Calculated properties

the aqueous cleavage of the Si-Ge bond of SiH2(GeH3)-GeH3 (a cluster model of SiGe) by HF, 2 further explicit waters, etchant at 1 mol/L, associative path
functional: PBE0-D3(BJ)/SMD//B3LYP-D4
remark: this method missed its lab check; the change with temperature is unreliable; ωB97M-V's barriers for Ge and SiGe are far above those from measured etch rates
log10 of the Eyring rate per bond in s⁻¹ (80 °C, 1 mol/L of etchant): -4.4

Si-C scission in SiF3-C2H5 by H3O⁺-mediated hydrolysis in water, modelling a low-k film before or after plasma exposure, 3 further explicit waters, etchant at 1 mol/L, associative path
functional: ωB97M-V/C-PCM//B3LYP-D4
remark: this method missed its lab check; the change with temperature is unreliable; probably too high, as the hydronium must stay beside the bond
log10 of the Eyring rate per bond in s⁻¹ (80 °C, 1 mol/L of etchant): -17.9
log10 of the Eyring rate per bond in s⁻¹ (160 °C, 1 mol/L of etchant): -14.3

oxidative attack of H2O2 together with HCl on the Si–Si bond of the silicon model cluster SiF3-SiH3 in water, 3 further explicit waters, etchant at 1 mol/L, its parts already together, multistep oxidation
functional: PBE0-D3(BJ)/SMD//B3LYP-D4
remark: this method missed its lab check; the change with temperature is unreliable
log10 of the Eyring rate per bond in s⁻¹ (80 °C, 1 mol/L of preassociated etchant): 3.1

aqueous cleavage of the Si-O bond of Si(OH)3-OAl(OH)3⁻ (a cluster model of a silicate of Al) by acid hydrolysis with H3O⁺, 3 further explicit waters, etchant at 1 mol/L, associative path
functional: ωB97M-V/C-PCM//B3LYP-D4
remark: this method missed its lab check; the change with temperature is unreliable; the metal has fewer neighbors than in many solids, so may react far more easily than its film; the metal may hold too few waters; forms with a further bridge, which can be much lower, were left out
log10 of the Eyring rate per bond in s⁻¹ (80 °C, 1 mol/L of etchant): -0.4

oxidation of the Si–Ge bond in SiGe (modeled as a Si(GeH3)3-GeH3 cluster) by H2O2 together with F⁻ in aqueous solution, 3 further explicit waters, etchant at 1 mol/L, its parts already together, multistep oxidation
functional: ωB97M-V/C-PCM//B3LYP-D4
remark: this method missed its lab check; the change with temperature is unreliable; ωB97M-V's barriers for Ge and SiGe are far above those from measured etch rates
log10 of the Eyring rate per bond in s⁻¹ (80 °C, 1 mol/L of preassociated etchant): -3.8

oxidation of the Si–Si bond in the silicon cluster model SiH2F-SiH3 by ClO⁻ in aqueous solution, 3 further explicit waters, etchant at 1 mol/L, multistep oxidation
functional: ωB97M-V/C-PCM//B3LYP-D4
remark: this method missed its lab check; the change with temperature is unreliable; rough, as its top isn't a saddle; only the oxidant's O transfer was searched, and its Cl transfer may be much faster
log10 of the Eyring rate per bond in s⁻¹ (80 °C, 1 mol/L of etchant): 5.9

the aqueous cleavage of the Si-N bond of Si(NH2)2-NH in the ring Si(NH2)2NH(SiH2NH)3 (a cluster model of silicon nitride) by HF with H3O⁺, 3 further explicit waters, etchant at 1 mol/L, its parts already together, associative path
functional: ωB97M-V/C-PCM//B3LYP-D4
remark: this method missed its lab check; the change with temperature is unreliable; another path, with a much lower barrier, may be taken instead; ωB97M-V's Si-N barriers are far below those from measured etch rates
log10 of the Eyring rate per bond in s⁻¹ (80 °C, 1 mol/L of preassociated etchant): 6.5

the aqueous cleavage of the Si-O bond of Si(OSiH3)2(O⁻)-OSiH3 (a cluster model of SiO2 in an alkali) by OH⁻, 3 further explicit waters, etchant at 1 mol/L, associative path
functional: r²SCAN-D4/SMD//B3LYP-D4
remark: this method missed its lab check; the change with temperature is unreliable; continuum solvation is poor at so high a charge
log10 of the Eyring rate per bond in s⁻¹ (80 °C, 1 mol/L of etchant): 0.6

reaction SiH(OH)(SiH2)5 + OH⁻ in water that cleaves the ring Si-Si bond SiH(OH)-SiH2 (cluster model of amorphous silicon), 3 further explicit waters, etchant at 1 mol/L, associative path
functional: PBE0-D3(BJ)/SMD//B3LYP-D4
remark: this method missed its lab check; the change with temperature is unreliable
log10 of the Eyring rate per bond in s⁻¹ (80 °C, 1 mol/L of etchant): 3.6

In-N bond breaking by OH⁻(aq) in InN modeled as an In(OH)2(H2O)-NHIn(OH)2(H2O) cluster, 3 further explicit waters, etchant at 1 mol/L, hydrolysis
functional: ωB97M-V/SMD//B3LYP-D4
remark: this method missed its lab check; the metal has fewer neighbors than in many solids, so may react far more easily than its film; the metal may hold too few waters; ωB97M-V's barriers on metals are below measured ones; forms with a further bridge, which can be much lower, were left out
log10 of the Eyring rate per bond in s⁻¹ (25 °C, 1 mol/L of etchant): 2.1

Si(OSiH3)3-H + H2SO5 reaction in water oxidizing the Si-H bond (cluster model of silicon's native oxide), 3 further explicit waters, etchant at 1 mol/L, its parts already together, multistep oxidation
functional: ωB97M-V/C-PCM//B3LYP-D4
remark: this method missed its lab check; the change with temperature is unreliable
log10 of the Eyring rate per bond in s⁻¹ (80 °C, 1 mol/L of preassociated etchant): -8.8
log10 of the Eyring rate per bond in s⁻¹ (130 °C, 1 mol/L of preassociated etchant): -7.4

wet-etch step in which aqueous F⁻ breaks the Sn-N bond of Sn(OH)3-NHSn(OH)3 (a surface cluster model of surface-oxidized tin nitride), 3 further explicit waters, etchant at 1 mol/L, a path on which the metal first binds the new group
functional: r²SCAN-D4/SMD//B3LYP-D4
remark: this method missed its lab check; the change with temperature is unreliable; the metal has fewer neighbors than in many solids, so may react far more easily than its film; the metal may hold too few waters; ωB97M-V's barriers on metals are below measured ones; forms with a further bridge, which can be much lower, were left out
log10 of the Eyring rate per bond in s⁻¹ (80 °C, 1 mol/L of etchant): 2.6

aqueous cleavage of the Si-O bond of Si(OSi(OH)3)F2-OSi(OH)3 (a cluster model of SiO2) by HF2⁻, 3 further explicit waters, etchant at 1 mol/L, associative path
functional: PBE0-D3(BJ)/SMD//B3LYP-D4
remark: this method missed its lab check; the change with temperature is unreliable
log10 of the Eyring rate per bond in s⁻¹ (80 °C, 1 mol/L of etchant): 7.3

aqueous oxidation of the Si-C bond in Si(OH)2F-CH3, a cluster model of a low-k organosilicate, by H2O2 with F⁻, 3 further explicit waters, etchant at 1 mol/L, its parts already together, multistep oxidation
functional: r²SCAN-D4/SMD//B3LYP-D4
remark: this method missed its lab check; the change with temperature is unreliable
log10 of the Eyring rate per bond in s⁻¹ (80 °C, 1 mol/L of preassociated etchant): -1.7

the aqueous cleavage of the Si-Si bond of Si(OH)3-SiH2PH2 (a cluster model of phosphorus-doped silicon) by HF2⁻, 3 further explicit waters, etchant at 1 mol/L, associative path
functional: PBE0-D3(BJ)/SMD//B3LYP-D4
remark: this method missed its lab check; the change with temperature is unreliable
log10 of the Eyring rate per bond in s⁻¹ (80 °C, 1 mol/L of etchant): 2.6

the aqueous cleavage of the W-O bond of WO2(OH)-OWO2OH (a cluster model of WO3) by HF, 1 further explicit water, etchant at 1 mol/L, a path on which the metal first binds the new group
functional: PBE0-D3(BJ)/SMD//B3LYP-D4
remark: this method missed its lab check; the change with temperature is unreliable; the vibrations don't confirm a saddle; the metal has fewer neighbors than in many solids, so may react far more easily than its film; the metal may hold too few waters; ωB97M-V's barriers on metals are below measured ones; forms with a further bridge, which can be much lower, were left out
log10 of the Eyring rate per bond in s⁻¹ (80 °C, 1 mol/L of etchant): 5.6

the aqueous cleavage of the Si-Si bond of Si(SiH3)3-SiH3 (a cluster model of silicon) by HF with H3O⁺, 3 further explicit waters, etchant at 1 mol/L, its parts already together, direct path with no adduct
functional: r²SCAN-D4/SMD//B3LYP-D4
remark: this method missed its lab check; the change with temperature is unreliable
log10 of the Eyring rate per bond in s⁻¹ (80 °C, 1 mol/L of preassociated etchant): -14.7

aqueous oxidation of the Si-As bond of SiF3-AsH2 (a cluster model of arsenic-doped silicon) by peracetic acid, 3 further explicit waters, etchant at 1 mol/L, multistep oxidation
functional: ωB97M-V/C-PCM//B3LYP-D4
remark: this method missed its lab check; the change with temperature is unreliable
log10 of the Eyring rate per bond in s⁻¹ (80 °C, 1 mol/L of etchant): 0.3

reaction Si(OH)3-OSn(OH)3 + H2O (aqueous Si–O cleavage, Sn silicate cluster model), 3 further explicit waters, in pure water, associative path
functional: LC-ωPBE-D3(BJ)/SMD//B3LYP-D4
remark: this method missed its lab check; the change with temperature is unreliable; the metal has fewer neighbors than in many solids, so may react far more easily than its film; the metal may hold too few waters; forms with a further bridge, which can be much lower, were left out
log10 of the Eyring rate per bond in s⁻¹ (80 °C, in pure water): 3.9
log10 of the Eyring rate per bond in s⁻¹ (160 °C, in pure water): 5.6

wet-etch step in which HF in water breaks the Ga-As bond of the GaAs cluster model Ga(OH)2(H2O)-AsH2, 1 further explicit water, etchant at 1 mol/L, a path on which the metal first binds the new group
functional: LC-ωPBE-D3(BJ)/SMD//B3LYP-D4
remark: this method missed its lab check; the change with temperature is unreliable; the metal has fewer neighbors than in many solids, so may react far more easily than its film; the metal may hold too few waters; ωB97M-V's barriers on metals are below measured ones
log10 of the Eyring rate per bond in s⁻¹ (80 °C, 1 mol/L of etchant): 3.9

aqueous cleavage of the Ti-N bond of Ti(OOH)(OH)2-NHTi(OH)3 (a cluster model of titanium nitride in peroxide) by HF2⁻, 3 further explicit waters, etchant at 1 mol/L, a path on which the metal first binds the new group
functional: LC-ωPBE-D3(BJ)/SMD//B3LYP-D4
remark: this method missed its lab check; the change with temperature is unreliable; a structure keeps a stray imaginary mode; rough, as its top isn't a saddle; the metal has fewer neighbors than in many solids, so may react far more easily than its film; the metal may hold too few waters; ωB97M-V's barriers on metals are below measured ones; forms with a further bridge, which can be much lower, were left out
log10 of the Eyring rate per bond in s⁻¹ (80 °C, 1 mol/L of etchant): 8.8

scission of the Si-O bond of Si(CH2CH2CF3)(CH3)2-OSiH3 by acid hydrolysis with H3O⁺ in aqueous medium, with Si(CH2CH2CF3)(CH3)2-OSiH3 a cluster model of a silylated oxide or low-k film, 3 further explicit waters, etchant at 1 mol/L, associative path
functional: ωB97M-V/C-PCM//B3LYP-D4
remark: this method missed its lab check; the change with temperature is unreliable; probably too high, as the hydronium must stay beside the bond
log10 of the Eyring rate per bond in s⁻¹ (80 °C, 1 mol/L of etchant): -3.9
log10 of the Eyring rate per bond in s⁻¹ (160 °C, 1 mol/L of etchant): -2.6

aqueous Ge-Si scission with the HF/H3O⁺ pair as the etchant (Ge(SiH3)2(OH)-SiH3 cluster for SiGe), 3 further explicit waters, etchant at 1 mol/L, its parts already together, direct path with no adduct
functional: r²SCAN-D4/SMD//B3LYP-D4
remark: this method missed its lab check; the change with temperature is unreliable; ωB97M-V's barriers for Ge and SiGe are far above those from measured etch rates
log10 of the Eyring rate per bond in s⁻¹ (80 °C, 1 mol/L of preassociated etchant): -12.2

the aqueous cleavage of the Si-N bond of Si(CH3)2(NH2)-NHSiH3 (a cluster model of SiCN) by HF with HCl, 3 further explicit waters, etchant at 1 mol/L, its parts already together, associative path
functional: r²SCAN-D4/SMD//B3LYP-D4
remark: this method missed its lab check; the change with temperature is unreliable; ωB97M-V's Si-N barriers are far below those from measured etch rates
log10 of the Eyring rate per bond in s⁻¹ (80 °C, 1 mol/L of preassociated etchant): 7.8